{"formula": "tetragonal O2 Zr1", "sg": "P4₂/nmc", "case": "tetragonal polymorph, stretched along [110] under uniaxial stress", "xc": "r2SCAN", "transverse strain (perpendicular to the load and to [001], at 1% tensile strain) [%]": -0.2, "transverse strain (perpendicular to the load and to [001], at 2.5% tensile strain) [%]": -0.6}
{"formula": "hexagonal B2 Hf1", "sg": "P6/mmm", "case": "AlB₂-type, uniaxial tension along [10-10], other stress components relaxed", "xc": "r2SCAN", "transverse strain (perpendicular to the load and to [-12-10], at 12.5% tensile strain) [%]": -3.5, "transverse strain (perpendicular to the load and to [-12-10], at 13.8% tensile strain) [%]": -4.0, "transverse strain (perpendicular to the load and to [-12-10], at 15% tensile strain) [%]": -4.4}
{"formula": "N1 Ti1", "sg": "Fm-3m", "case": "ordered alloy with Al substituting for 1 of 8 Ti atoms, neutral Ti7AlN8 cell of symmetry Fm-3m, in tension along [100], other stresses relaxed", "xc": "r2SCAN", "transverse strain (perpendicular to the load and to [010], at 15% tensile strain) [%]": -2.2, "transverse strain (perpendicular to the load and to [010], at 17.5% tensile strain) [%]": -2.5, "transverse strain (perpendicular to the load and to [010], at 20% tensile strain) [%]": -2.7}
{"formula": "IrSi", "sg": "Pnma", "case": "MnP-type structure, axes b < a < c, in tension along [010], other stresses relaxed", "xc": "r2SCAN", "remark": "past the first instability in r2SCAN", "transverse strain (along [100], at 17.5% tensile strain) [%]": -3.1, "transverse strain (along [100], at 20% tensile strain) [%]": -3.3, "transverse strain (along [100], at 22.5% tensile strain) [%]": -3.5, "transverse strain (along [100], at 25% tensile strain) [%]": -3.7, "transverse strain (along [100], at 26.1% tensile strain) [%]": -3.6, "transverse strain (along [100], at 27.5% tensile strain) [%]": -3.5}
{"formula": "Ru", "sg": "P63/mmc", "case": "ordered alloy with Y on 1 of 16 Ru sites, neutral Ru15Y cell of symmetry P-6m2, in tension along [0001], other stresses relaxed", "xc": "r2SCAN", "remark": "run without spin, though a magnetic state lies lower at the highest stress", "transverse strain (perpendicular to the load and to [2-1-10], at 15% tensile strain) [%]": -2.8, "transverse strain (perpendicular to the load and to [2-1-10], at 17.5% tensile strain) [%]": -3.2, "transverse strain (perpendicular to the load and to [2-1-10], at 20% tensile strain) [%]": -3.6}
{"formula": "Mo", "sg": "Im-3m", "case": "ordered alloy with As substituting for 1 of 16 Mo atoms, uncharged Mo₁₅As ordered cell, symmetry Pm-3m, pulled along [100] under uniaxial stress", "xc": "r2SCAN", "transverse strain (along [010], at 13.4% tensile strain) [%]": -4.0, "transverse strain (along [010], at 15% tensile strain) [%]": -4.6, "transverse strain (along [010], at 17.5% tensile strain) [%]": -5.8}
{"formula": "BP", "sg": "F-43m", "case": "in tension along [100], other stresses relaxed", "xc": "r2SCAN", "transverse strain (along [010], at 1% tensile strain) [%]": -0.2, "transverse strain (along [010], at 2.5% tensile strain) [%]": -0.4, "transverse strain (along [010], at 5% tensile strain) [%]": -0.7, "transverse strain (along [010], at 7.5% tensile strain) [%]": -0.9, "transverse strain (along [010], at 10% tensile strain) [%]": -1.1, "transverse strain (along [010], at 12.5% tensile strain) [%]": -1.2}